First-principles data

| crystal | symmetry | theory | result |
|---|---|---|---|
| H1 O4 Rb1 Si1 Sr1 | P21, no. 4 | r2SCAN meta-GGA | electrons per atom (filled shells, Rb 4p) 5.9; band centre from the valence band top (filled shells, Rb 4p) -8.90 eV; electrons per atom (filled shells, H 1s) 0.4; band centre from the valence band top (filled shells, H 1s) -6.67 eV; electrons per atom (filled shells, Si 3p) 0.9; band centre from the valence band top (filled shells, Si 3p) -3.41 eV |
| tin disulfide | R-3m, no. 166 | r2SCAN+rVV10 | electrons per atom (filled shells, Sn 5s) 1.2; band centre from the valence band top (filled shells, Sn 5s) -7.56 eV; electrons per atom (filled shells, Sn 5p) 2.0; electrons per atom (filled shells, S 3p) 4.5; band centre from the valence band top (filled shells, S 3p) -1.95 eV |
| In1 P2 Rb2 S7 | C2/m, no. 12 | r2SCAN+rVV10 | electrons per atom (filled shells, S 3p) 4.6; band centre from the valence band top (filled shells, S 3p) -2.12 eV |
| K4Ac3PuS8 | R-3m | r2SCAN+rVV10 | electrons per atom (filled shells, Pu 5f) 5.3; band centre from the valence band top (filled shells, Pu 5f) -0.59 eV; electrons per atom (filled shells, S 3p) 4.8; band centre from the valence band top (filled shells, S 3p) -2.34 eV |
| N14 O2 Pa9 | P-3, no. 147 | r2SCAN meta-GGA | electrons per atom (filled shells, Pa 6d) 1.9; band centre from the Fermi level (filled shells, Pa 6d) -3.06 eV; electrons per atom (filled shells, Pa 5f) 1.6; band centre from the Fermi level (filled shells, Pa 5f) -1.38 eV; electrons per atom (filled shells, O 2p) 4.5; band centre from the Fermi level (filled shells, O 2p) -4.32 eV |
| La6 Mg1 Zn1 | I4/mmm, no. 139 | r2SCAN meta-GGA | electrons per atom (filled shells, La 5d) 2.4; band centre from the Fermi level (filled shells, La 5d) -0.98 eV; electrons per atom (filled shells, La 4f) 0.1; band centre from the Fermi level (filled shells, La 4f) -0.65 eV; electrons per atom (filled shells, Zn 3d) 10; band centre from the Fermi level (filled shells, Zn 3d) -6.99 eV |
| Ti6TaIn | R-3m | r2SCAN meta-GGA | electrons per atom (filled shells, Ti 3d) 2.9; band centre from the Fermi level (filled shells, Ti 3d) -1.22 eV; electrons per atom (filled shells, Ta 5d) 4.2; band centre from the Fermi level (filled shells, Ta 5d) -1.38 eV; electrons per atom (filled shells, In 5s) 1.2; band centre from the Fermi level (filled shells, In 5s) -6.29 eV |
| Ag1 Se1 Te1 | P1, no. 1 | r2SCAN+rVV10 | electrons per atom (filled shells, Ag 4d) 9.8; band centre from the valence band top (filled shells, Ag 4d) -3.82 eV; electrons per atom (filled shells, Te 5s) 1.9; band centre from the valence band top (filled shells, Te 5s) -11.44 eV; electrons per atom (filled shells, Te 5p) 3.9; band centre from the valence band top (filled shells, Te 5p) -3.30 eV |